A Sc dopant on an Y site (6-fold site) in RuY₇I₁₂ (R-3) (1 in 14) was studied in HSE12s, where its net spin magnetic moment per cell equals 2.001 μ_B and its maximum local spin moment equals 0.773 μ_B. Within DFT (PBEsol), a neutral Sc vacancy (site 2 of 3) in ordered Sc₀.₇₅In₀.₂₅N (Cmmm) (32-atom cell) (remark: doubtful: the moment doesn't fit the electron count, so bands are partly filled on this k-mesh) is found to have a net spin magnetic moment per cell of 1.594 μ_B and a maximum local spin moment of 0.166 μ_B. Within r2SCAN+rVV10, V substituting for Ge in orthorhombic MgGeN2 (Pna21) (1 in 8) is found to have a net spin magnetic moment per cell of 1 μ_B and a maximum local spin moment of 0.802 μ_B. Within DFT (PBEsol), a vanadium dopant on a Zr site (site 2 of 2) in Bi₂Ni₄Zr₃Sb₂ (Fmm2) (1 in 9) (remark: doubtful: the moment doesn't fit the electron count, so bands are partly filled on this k-mesh) is found to have a net spin magnetic moment per cell of 0.681 μ_B and a maximum local spin moment of 0.588 μ_B. Within MVS, an Au dopant on a Si site in pyrochlore-type In₂Si₂O₇ (1 in 8) is found to have a net spin magnetic moment per cell of 1.004 μ_B and a maximum local spin moment of 0.436 μ_B. A neutral K vacancy in K₂GeF₆ (P-3m1) (27-atom cell) was studied in DFT (PBEsol), where its net spin magnetic moment per cell equals 1 μ_B and its maximum local spin moment equals 0.062 μ_B. Within DFT (r2SCAN), a Si dopant on an As site in AsNbO₄ (P-1) (1 in 6) is found to have a net spin magnetic moment per cell of 1 μ_B and a maximum local spin moment of 0.127 μ_B. Within DFT (PBEsol), Bi substituting for Se in Ni3Se4O10Cl2 (C2/m) (1 in 8) (remark: not the ground state) is found to have a net spin magnetic moment per cell of 11 μ_B and a maximum local spin moment of 1.506 μ_B. Ba substituting for Cs in Cs2KMoF6 (Fm-3m) (1 in 6) was studied in DFT (r2SCAN), where its net spin magnetic moment per cell equals 8 μ_B and its maximum local spin moment equals 1.956 μ_B. Within DFT (PBEsol), a neutral Ta-on-Te antisite defect (next to 3 Cu and 1 Ta) in VTaCu₆Te₈ (P-4m2) (32-atom cell) is found to have a net spin magnetic moment per cell of 1 μ_B and a maximum local spin moment of 0.452 μ_B. A Ru dopant on a Ta site in M'-type TaYO₄ (1 in 4) was studied in DFT (LDA), where its net spin magnetic moment per cell equals 3 μ_B and its maximum local spin moment equals 1.800 μ_B. Within PBEsol+D3(BJ), a Sb dopant on a Te site in ordered K₀.₅Na₀.₅CuTe (P-3m1) (1 in 8) (remark: doubtful) is found to have a net spin magnetic moment per cell of 0.252 μ_B and a maximum local spin moment of 0.025 μ_B. Within DFT (LDA), a Hg dopant on a Na site in rhombohedral NbNaO₃ (R3c) (1 in 8) is found to have a net spin magnetic moment per cell of 0.977 μ_B and a maximum local spin moment of 0.395 μ_B. Within DFT (r2SCAN), a neutral Y-on-K antisite (site 1 of 2) in K2YSbS4 (P2/m) (32-atom cell) (remark: doubtful: the moment doesn't fit the electron count, so bands are partly filled on this k-mesh) is found to have a net spin magnetic moment per cell of 0.667 μ_B and a maximum local spin moment of 0.241 μ_B. Within DFT (PBEsol), a neutral Ti vacancy (5-fold site) in Ti3SiO8 (Cm) (36-atom cell) is found to have a net spin magnetic moment per cell of 2 μ_B and a maximum local spin moment of 1.046 μ_B. A Te dopant on an I site in beta-CuI (P-3m1) (1 in 18) was studied in DFT (LDA) (remark: doubtful), where its net spin magnetic moment per cell equals 0.002 μ_B and its maximum local spin moment equals 0.000 μ_B. A Li dopant on a Sn site in rutile SnO₂ (P4₂/mnm) (1 in 8) was studied in DFT (PBEsol) (remark: doubtful: the cell isn't fully relaxed), where its net spin magnetic moment per cell equals 2.953 μ_B and its maximum local spin moment equals 0.380 μ_B. Within HSEsol, P substituting for Te (next to 3 Ti) in TiMnTe4 (P-3m1) (1 in 16) is found to have a net spin magnetic moment per cell of 12.47 μ_B and a maximum local spin moment of 3.978 μ_B. A vanadium dopant on a Se site (site 2 of 2) in γ-GaSe (1 in 14) was studied in B1WC, where its net spin magnetic moment per cell equals 5 μ_B and its maximum local spin moment equals 3.123 μ_B. An As dopant on a Se site (site 3 of 10) in a sheet of PtSn₂Hf₂Se₁₀ (5% As) was studied in DFT (r2SCAN) (remark: doubtful), where its net spin magnetic moment per cell equals 1 μ_B. A Te dopant on a Bi site (site 2 of 2) in Bi₂PdSrO₆ (R3) (1 in 8) was studied in DFT (PBEsol), where its net spin magnetic moment per cell equals 1 μ_B and its maximum local spin moment equals 0.512 μ_B. Within DFT (r2SCAN), Co substituting for Cr in L12 CrPd3 (Pm-3m) (1 in 8) (remark: doubtful) is found to have a net spin magnetic moment per cell of 0.366 μ_B. A neutral Na-on-Mg antisite defect in IrMgNaH₆ (F-43m) (36-atom cell) was studied in DFT (LDA), where its net spin magnetic moment per cell equals 0.999 μ_B and its maximum local spin moment equals 0.091 μ_B. Within DFT (r2SCAN), a Se dopant on a Br site in NaIBr₂ (P6₃/mmc) (1 in 16) is found to have a net spin magnetic moment per cell of 1 μ_B and a maximum local spin moment of 0.317 μ_B.